When the Σ5 (310)[001] symmetric tilt coincidence-site-lattice boundary in CsCl-type RuAl with Ti occupying the Al site (most energetically favourable site, 1 impurity atom per 0.84 nm²) is calculated with r²SCAN, the shortest Ti-Ru distance from the solute is 2.56 Å, the shortest Ti-Al distance from the solute is 2.82 Å, the Ti solute charge from Bader analysis is 1.49 e and the site volume of the Ti solute from Voronoi tessellation is 13.6 Å^3.